We ran DFT-LDA on a two-dimensional (2D) nanosheet of SnTi3Se8 (P-3m1, trigonal) (1 layer) and found that its cleaving energy is 0.26 J/m^2.

We ran PBE+D4 on a two-dimensional (2D) nanosheet of delta-GaSe (2 layers) and found that its cleaving energy is 0.34 J/m^2.

When a sheet of ScSbSe2Te (R3m) (1 layer) is calculated with PET-OMat-S+D3(BJ) (machine-learned potential), the cleaving energy is 0.40 J/m^2.

We ran rev-vdW-DF2 on a two-dimensional (2D) nanosheet of PbSe (Cmcm, orthorhombic) (4 layers) and found that its cleaving energy is 0.44 J/m^2.

When a two-dimensional (2D) nanosheet of BiSbS2I2 (Pmc2_1, orthorhombic) (2 layers) is calculated with PET-MAD-S 1.6+D3(BJ) (machine-learned potential), the cleaving energy is 0.51 J/m^2.

When a two-dimensional (2D) nanosheet of BiSbI6 (R3, rhombohedral) (3 layers) is calculated with PBE+D3(BJ), the cleaving energy is 0.22 J/m^2.

When a two-dimensional (2D) nanosheet of BN (P-6m2, hexagonal) (2 layers) is calculated with r2SCAN meta-GGA (remark: doubtful: it includes the strain energy of another functional's geometry), the cleaving energy is 0.10 J/m^2.

We ran PET-OMat-S+D3(BJ) (machine-learned potential) on a two-dimensional (2D) nanosheet of ordered W0.5Mo0.5Se2 (Pmma, orthorhombic) (1 layer) and found that its cleaving energy is 0.55 J/m^2.

We ran r2SCAN+D3(BJ) on a sheet of SnCuO2 (P4mm) (1 layer) and found that its cleaving energy is 0.32 J/m^2.

When a two-dimensional (2D) nanosheet of Ge3SSeTe (P3m1, trigonal) (1 layer) is calculated with DFT-LDA, the cleaving energy is 1.08 J/m^2.

When a two-dimensional (2D) nanosheet of CdCl2 (P-4m2, tetragonal) (5 layers) is calculated with PBE+D3(BJ) (remark: doubtful: the cell may not be fully relaxed), the cleaving energy is 0.19 J/m^2.

We ran PET-MAD-S 1.6+D3(BJ) (machine-learned potential) on a sheet of WMoS4 (Cm) (1 layer) and found that its cleaving energy is 0.51 J/m^2.

When a two-dimensional (2D) nanosheet of Sb2SeTe2 (R3m, rhombohedral) (1 layer) is calculated with r2SCAN+D3(BJ), the cleaving energy is 0.36 J/m^2.

When a two-dimensional (2D) nanosheet of ordered BiSbS1.5Te1.5 (Cm, monoclinic) (2 layers) is calculated with PET-OMat-S+D3(BJ) (machine-learned potential), the cleaving energy is 0.34 J/m^2.

We ran PET-OMat-S+D3(BJ) (machine-learned potential) on a sheet of 3R-WS2 (R3m) (5 layers) and found that its cleaving energy is 0.54 J/m^2.

When a sheet of ZrSeTe (P3m1) (3 layers) is calculated with PBE+D3(BJ), the cleaving energy is 0.51 J/m^2.

When a two-dimensional (2D) nanosheet of C (R-3m, rhombohedral) (3 layers) is calculated with rev-vdW-DF2, the cleaving energy is 0.36 J/m^2.

When a two-dimensional (2D) nanosheet of AlSe (C2/m, monoclinic) (1 layer) is calculated with CHGNet 0.3.0+D3(BJ) (machine-learned potential), the cleaving energy is 0.60 J/m^2.

We ran PET-OMat-S+D3(BJ) (machine-learned potential) on a sheet of Zr2Se3S (Cm) (1 layer) and found that its cleaving energy is 0.43 J/m^2.

When a two-dimensional (2D) nanosheet of TiZnSb2 (R3m, rhombohedral) (4 layers) is calculated with PET-OMat-S+D3(BJ) (machine-learned potential), the cleaving energy is 0.64 J/m^2.

We ran r2SCAN+rVV10 on a two-dimensional (2D) nanosheet of rhombohedral MoS2 (3 layers) and found that its cleaving energy is 0.38 J/m^2.

We ran PBE+D3(BJ) on a two-dimensional (2D) nanosheet of ordered WS1.5Se0.5 (Pm, monoclinic) (3 layers) and found that its cleaving energy is 0.59 J/m^2.

When a two-dimensional (2D) nanosheet of GaTe (R3m, rhombohedral) (4 layers) is calculated with DFT-LDA (remark: doubtful: it includes the strain energy of another functional's geometry), the cleaving energy is 0.19 J/m^2.

We ran MACE-MPA-0+D3(BJ) (machine-learned potential) on a two-dimensional (2D) nanosheet of ordered AlSe0.5S0.5 (P6_3mc, hexagonal) (3 layers) and found that its cleaving energy is 0.18 J/m^2.

We ran MACE-MPA-0+D3(BJ) (machine-learned potential) on a sheet of Hf2ZrTiN4Br4 (Fmm2) (1 layer) and found that its cleaving energy is 0.20 J/m^2.

We ran PBE+D3(BJ) on a sheet of Ga3P3H2 (R3m) (2 layers) and found that its cleaving energy is 0.36 J/m^2.

We ran PET-MAD-S 1.6+D3(BJ) (machine-learned potential) on a two-dimensional (2D) nanosheet of Ga3Te2Se (Cm, monoclinic) (1 layer) and found that its cleaving energy is 0.26 J/m^2.

We ran r2SCAN+D3(BJ) on a two-dimensional (2D) nanosheet of ordered W0.5Mo0.5S1.25Se0.75 (Cm, monoclinic) (1 layer) and found that its cleaving energy is 0.44 J/m^2.

We ran rev-vdW-DF2 on a two-dimensional (2D) nanosheet of α-PtO2 (P-3m1, trigonal) (4 layers) and found that its cleaving energy is 0.38 J/m^2.

When a two-dimensional (2D) nanosheet of ordered Bi2S0.5Se2.5 (C2/m, monoclinic) (2 layers) is calculated with DFT-LDA, the cleaving energy is 0.28 J/m^2.

When a two-dimensional (2D) nanosheet of beta-InSe (3 layers) is calculated with PBE+D3(BJ), the cleaving energy is 0.29 J/m^2.

We ran PBE+D3(BJ) on a sheet of LaYC2I2 (Cm) (2 layers) and found that its cleaving energy is 0.26 J/m^2.